{"compound": "(11-20) LaYO3 surface", "space_group": "P-3m1", "system": "7.5 Å film", "method": "LAK", "remark": "doubtful: it includes the strain energy of another functional's geometry", "surface energy σ [J/m^2]": 1.2}
{"compound": "Zr3Ru3VSi2", "space_group": "P-62m", "method": "PBE", "E_f [eV per atom]": -0.7}
{"compound": "SnSiGe2", "space_group": "P63mc", "system": "Nb-for-Sn substitution (Nb_Sn), under +0.8% of biaxial strain in the (0001) plane (on the ordered crystal's own axes), 12.5% Nb", "method": "PBEsol", "electronic density of states near the Fermi level (within about 0.4 eV) [states/eV per atom]": 0.187}
{"compound": "Mg2ZnCuO4", "space_group": "Pm", "method": "MACE-MPA-0 (machine-learned potential)", "E_f [eV per atom]": -1.9}
{"compound": "(11-20) LuCuS2 surface", "space_group": "P3m1", "system": "3.8 Å film", "method": "PBE", "remark": "doubtful: it includes the strain energy of another functional's geometry", "surface energy σ [J/m^2]": 0.6}
{"compound": "W3MoS8", "space_group": "Pmm2", "system": "neutral S on the W site (S_W) (site 1 of 3), 24-atom cell, from the pure elements", "method": "r2SCAN+D3(BJ)", "ΔEf [eV]": 6.2}
{"compound": "Si5GeC2Sn2", "space_group": "Imm2", "method": "PBEsol", "average distance between C and its 4 nearest neighbours [Å]": 2.094}
{"compound": "(11-20) ZrTiN2 surface", "space_group": "R-3m", "system": "4.7 Å film", "method": "PBEsol", "surface energy σ [J/m^2]": 3.0}